Crystal & Symmetry & Case & Functional & Remark & Result \\
\hline
Sc3.875As0.125C3 & I-43d & random alloy & DFT (r2SCAN) & - & volume 13.3 A^3/atom \\
trigonal Bi$_{2}$Mg$_{2}$Sr & P$\bar{3}$m1, trigonal & interstitial Bi, in the growth that favours it most & r2SCAN+rVV10 with HSE06 band edges & - & formation energy E$_{f}$ of the defect with charge +3 for a Fermi level at the top of the valence band 1.39 eV; formation energy E$_{f}$ of the defect with charge +2 for a Fermi level at the top of the valence band 1.59 eV; formation energy E$_{f}$ of the defect with charge +1 for a Fermi level at the top of the valence band 1.98 eV; formation energy E$_{f}$ of the defect with charge -1 for a Fermi level at the top of the valence band 3.44 eV; formation energy E$_{f}$ of the defect with charge -2 for a Fermi level at the top of the valence band 4.96 eV; formation energy E$_{f}$ of the defect with charge -3 for a Fermi level at the top of the valence band 6.48 eV \\
(010) monoclinic F$_{8}$GeZn$_{3}$ surface & Cm, monoclinic & top layer F8GeZn3, then F8GeZn3 & DFT (r2SCAN) & - & offset of occupied surface levels above the VB edge 0.18 eV; directionally averaged tensile surface stress 0.3 N/m \\
orthorhombic BaCu$_{6}$Ge$_{2}$S$_{8}$ & Pbcm, orthorhombic & substitutional Gd on the Cu site, site 8e at 0.44 0.59 0.55, in the growth that favours it most & r2SCAN with HSE06 band edges & further charges may be stable & defect formation energy at mid-gap 2.30 eV \\
hafnon (hafnium(IV) silicate) & - & substitutional P on the Si site & hybrid DFT (HSE06) & - & magnetic moment (q = +1) 0 μB; magnetic moment (q = -1) 0 μB \\
wurtzite gallium mononitride & - & substitutional Sn on the Ga site next to a missing Ga atom & DFT (r2SCAN) & - & binding energy (> 0 is attractive) for (Sn$_{Ga}$–v$_{Ga}$)$^{+}$ from Sn$_{Ga}^{+}$ + v$_{Ga}^{0}$ 0.21 eV; binding energy (> 0 is attractive) for (Sn$_{Ga}$–v$_{Ga}$)$^{0}$ from Sn$_{Ga}^{+}$ + v$_{Ga}^{-}$ 0.82 eV; binding energy (> 0 is attractive) for (Sn$_{Ga}$–v$_{Ga}$)$^{-}$ from Sn$_{Ga}^{+}$ + v$_{Ga}^{2-}$ 1.16 eV; binding energy (> 0 is attractive) for (Sn$_{Ga}$–v$_{Ga}$)$^{2-}$ from Sn$_{Ga}^{+}$ + v$_{Ga}^{3-}$ 1.46 eV \\
α-tin(II) oxide & - & missing O atom & hybrid DFT (HSE06) & - & magnetic moment (q = +2) 0 μB; magnetic moment (q = 0) 0 μB \\
(001) orthorhombic GaY surface & Cmcm, orthorhombic & top layer GaY, then GaY & DFT (r2SCAN) & - & E$_{vac}$ − E$_{F}$ 3.34 eV \\
(001) monoclinic Bi$_{3}$ScSe$_{6}$ surface & P2$_{1}$/m, monoclinic & top layer Se, then Se, Bi and Bi, from the bulk band edges & r2SCAN+rVV10 & - & CBM depth below vacuum 4.83 eV \\
rhombohedral ordered MgBr$_{0.5}$Cl$_{1.5}$ & R$\bar{3}$m, rhombohedral & missing Cl atom & r2SCAN+rVV10 with HSE06 band edges & further charges may be stable & (0/+) CTL above the VBM 4.45 eV; (0/+) CTL below the CBM 2.07 eV; (−/0) CTL above the VBM 5.04 eV; (−/0) CTL below the CBM 1.48 eV \\
Hf3GeO8 & P-43m & (110) surface, ending in HfGeO4 over 2 O, from the bulk band edges & DFT (r2SCAN) & - & CBM depth below vacuum 2.16 eV \\
(010) orthorhombic Mg$_{2}$O$_{4}$Pd surface & Cmmm, orthorhombic & top layer half a layer of PdO$_{2}$, then O, from the bulk band edges & DFT (r2SCAN) & - & CBM depth below vacuum 4.67 eV \\
(01$\bar{1}$2) rhombohedral Br$_{9}$Cs$_{3}$Y$_{2}$ surface & R$\bar{3}$c, rhombohedral & top layer Br, then Cs & r2SCAN+rVV10 & - & directionally averaged tensile surface stress 0.2 N/m \\
Ga2TeSe4 & I4/m & F on Se's site & r2SCAN+rVV10 with HSE06 band edges & - & zero-phonon transition energy for electron capture by the q = 0 defect 1.20 eV; relaxation energy for electron capture in charge state 0 1.07 eV; avg. phonon energy (e⁻ capture at q = 0) 9 meV; Huang–Rhys factor S (lower bound, electron capture, q = 0) 116.9; classical energy barrier to non-radiative electron capture by the defect in charge state 0 0.00 eV \\
orthorhombic trilithium heptaphosphide & P2$_{1}$2$_{1}$2$_{1}$, orthorhombic & substitutional O on the P site, site 4a at 0.03 0.93 0.23 & r2SCAN with HSE06 band edges & - & (0/+) CTL above the VBM 0.97 eV; (0/+) CTL below the CBM 1.57 eV; (−/0) CTL above the VBM 1.00 eV; (−/0) CTL below the CBM 1.54 eV \\
(001) tetragonal CaGe$_{2}$Ru$_{2}$ surface & I4/mmm, tetragonal & top layer Ge, then 2 Ru & DFT (r2SCAN) & - & E$_{vac}$ − E$_{F}$ 4.73 eV \\
(10$\bar{1}$) monoclinic O$_{6}$Sr$_{2}$TaTm surface & P2$_{1}$/c, monoclinic & top layer O, then O and O, from the bulk band edges & DFT (r2SCAN) & 4f levels left out & ionization energy 6.33 eV \\
monoclinic ordered Hf$_{0.5}$Zr$_{0.5}$O$_{2}$ & P2$_{1}$, monoclinic & Hf–Zr exchange defect, charge: 0 & DFT (r2SCAN) & - & formation energy of a close antisite pair 0.00 eV \\
(001) tetragonal B$_{4}$CeOs$_{4}$ surface & P4$_{2}$/n, tetragonal & top layer Os$_{2}$B$_{2}$, then Ce & DFT (r2SCAN) & - & E$_{vac}$ − E$_{F}$ 4.21 eV \\
baddeleyite-type hafnium dioxide & - & substitutional Lu on the Hf site next to the Li interstitial & hybrid DFT (HSE06) & - & binding energy (> 0 is attractive) for Fermi level at the host's own trapped hole's level -0.06 eV; binding energy (> 0 is attractive) for Fermi level in the middle of the gap 0.29 eV; binding energy (> 0 is attractive) for neutral defects 5.23 eV \\
rutile TiO2 & P42/mnm & interstitial H & r2SCAN with HSE06 band edges & further charges may be stable & photoluminescence linewidth at 300 K for recombination of a valence-band hole with the defect in charge state 0 0.57 eV \\
orthorhombic disilicon dinitride oxide & Cmc2$_{1}$, orthorhombic & N antisite on the O site next to an O antisite on the N site & hybrid DFT (HSE06) & - & binding energy (> 0 is attractive) for Fermi level at the valence band maximum -0.24 eV; binding energy (> 0 is attractive) for Fermi level in the middle of the gap 1.05 eV; binding energy (> 0 is attractive) for neutral defects 3.60 eV \\
(110) monoclinic CoZn$_{13}$ surface & C2/m, monoclinic & top layer Zn, then 2 Zn & DFT (r2SCAN) & - & surface formation energy 1.07 J/m^2 \\
trigonal O$_{4}$Rb$_{2}$TbY & P$\bar{3}$m1, trigonal & substitutional Zr on the Tb site & r2SCAN with HSE06 band edges & further charges may be stable; 4f levels left out & (0/+) CTL above the VBM 4.49 eV; (0/+) CTL below the CBM 0.82 eV \\
InGaZnO4 & P2/m & Hf migration by the interstitial mechanism, ordered crystalline, charge +4 & hybrid DFT (HSE06) & In r2SCAN a form with the displaced host atom further from the guest, or the host further rearranged, lies up to 0.9 eV below the lowest compact form & migration energy along [0 1 0] 1.46 eV \\
(110) cubic caesium surface & Im$\bar{3}$m, cubic & top layer half a layer of Cs, then Cs & DFT (r2SCAN) & - & change in distance of the outermost Cs atoms from the slab midplane on relaxation -0.11 Å \\
zinc-blende GeSi & F-43m & Ca on Ge's site, in the growth that favours it most & r2SCAN with HSE06 band edges & further charges may be stable & defect formation energy at mid-gap 4.33 eV \\
Rb2Nb6VCl18 & R-3 & (01-12) surface, ending in Rb over Cl & r2SCAN+U & - & offset of occupied surface levels above the VB edge 0.17 eV; directionally averaged tensile surface stress 0.2 N/m \\
monoclinic Au$_{2}$O$_{11}$Se$_{4}$ & C2/c, monoclinic & missing O atom, site 8f at 0.13 0.05 0.75 & DD-RSH-CAM & further charges may be stable & (+/2+) CTL above the VBM 2.06 eV; (+/2+) CTL below the CBM 2.16 eV; (0/+) CTL above the VBM 2.51 eV; (0/+) CTL below the CBM 1.71 eV \\
(111) triclinic GeKLi$_{3}$O$_{4}$ surface & P$\bar{1}$, triclinic & top layer 2 Li, then Li & DFT (r2SCAN) & - & surface formation energy 0.57 J/m^2 \\
(100) tetragonal In$_{3}$Rh$_{4}$Sc surface & I4/mmm, tetragonal & top layer In3Rh4Sc, then In3Rh4Sc & DFT (r2SCAN) & - & directionally averaged tensile surface stress 3.1 N/m \\
Rb2S2 & P-62m & Cl on S's site, site 4h at 1/3 2/3 0.18, in the growth that favours it most & r2SCAN+rVV10 with HSE06 band edges & further charges may be stable & formation energy E$_{f}$ of the defect with charge -1 for a Fermi level at the top of the valence band 2.02 eV \\